Calculated properties

With DFT (r2SCAN), we obtain for SnCdTeSe [C2, no. 5] (remark: doubtful: it includes the strain energy of another functional's geometry) a heat of formation of -0.41 eV/atom. Calculations on AlB3N2As2 [Pmm2, no. 25] with DFT-PBEsol (remark: doubtful: it includes the strain energy of another functional's geometry) yield a heat of formation of 0.09 eV/atom. Calculations on an ultrathin sheet of AgCl with PET-OMat-S (machine-learned potential) yield a heat of formation of -0.53 eV/atom. Calculations on ZrMoSe3Te [P3m1, no. 156] with optB88-vdW yield a heat of formation of -0.75 eV/atom. Calculations on Fe5Pt2Ni3 [P2/m, no. 10] with DFT (r2SCAN) (remark: doubtful: it includes the strain energy of another functional's geometry) yield a heat of formation of -0.16 eV/atom. Calculations on NbTiO4 [Pmn2_1, no. 31] with DFT-PBE yield a heat of formation of -2.81 eV/atom. With DFT (LDA), we obtain for La2ScTi [Pmm2] a heat of formation of 0.29 eV/atom. With DFT (r2SCAN), we obtain for Mg2GeZnO4 [P4/mmm] a heat of formation of -1.93 eV/atom. Calculations on SrAgMnAs2 [I-4m2, no. 119] with DFT (r2SCAN) yield a heat of formation of -0.69 eV/atom. Calculations on Ga4Al3P7 [R3m, no. 160] (ordered R3m structure with 14% unlike-atom pairs) with DFT-PBE yield a heat of formation of -0.51 eV/atom. In the lab, NiS (P63/mmc) shows a formation enthalpy of -92.8 kJ/mol (NiAs type, 298 K). Calculations on alpha-NiS (relaxed from P63/mmc) with DFT (r2SCAN) yield a heat of formation of -0.37 eV/atom. Calculations on AgAu2N [P4/mmm, no. 123] with DFT-PBEsol yield a heat of formation of 0.76 eV/atom. With revPBE, we obtain for WB2 [R-3m, no. 166] (remark: doubtful: it includes the strain energy of another functional's geometry) a heat of formation of -0.32 eV/atom. Calculations on GeSb2Se2Te2 [Imm2, no. 44] with DFT (LDA) yield a heat of formation of -0.07 eV/atom. With PET-OMat-S (machine-learned potential), we obtain for LaAl2P [P6_222, no. 180] a heat of formation of -0.43 eV/atom. With DFT (r2SCAN), we obtain for a sheet of TaWTe4 (remark: doubtful: it includes the strain energy of another functional's geometry) a heat of formation of -0.21 eV/atom.